Simulation summary

Crystal, Symmetry, Method, Formation energy [eV/atom]
monoclinic InGa4PAs4, "Cm, no. 8", DFT (PBE), -0.32